compound	space group	case	functional	remark	result	lab value
Ga4Al3P2As5	Cm	neutral As-on-Ga antisite (site 4 of 4), 42-atom cell	DFT-PBEsol	doubtful	calculated largest energy gap near the Fermi level 0.490 eV	-
(110)-oriented MgHfPt₂Bi₂ surface	#122	film 9.1 angstroms in thickness	DFT-HSE06	doubtful	calculated lowest direct band-gap energy E_dir 0.242 eV	-
(001)-oriented Fe₂IrRh₆ surface	#12	film 12.9 angstroms in thickness	DFT (LDA)	-	net magnetization 0.7 μB per atom	-
HfTi₅N₆	#123	-	HSE03	-	electronic DOS in a window of about ±0.4 eV centered on the Fermi energy 0.346 states/eV per atom	-
La₅Y₃S₈	#166	neutral antisite Y on the La sublattice (YLa) (site 1 of 3), supercell size: 32 atoms	r²SCAN-L	-	calculated energy gap between occupied and unoccupied states 0.000 eV	-
ZrV₂O₇	#205	W at the Zr position (W_Zr), substitution level 1/4	N12-SX	doubtful: the k-mesh, or the interpolation on it, may be too coarse	calculated largest energy gap near the Fermi level 2.740 eV	undoped ZrV2O7 (Pa-3): optical gap 2.05 eV (ceramic, 298 K, UV-vis absorption)
ScHfPt4Si2	Amm2	neutral Si-on-Pt antisite (site 1 of 2), 32-atom cell, from the pure elements	DFT-PBEsol	-	formation energy 1.8 eV	-
kotulskite (PdTe)	P63/mmc	P substituting for Pd, 1 in 16	DFT-r2SCAN	-	electronic DOS in a window of about ±0.4 eV centered on the Fermi energy 0.520 states/eV per atom	-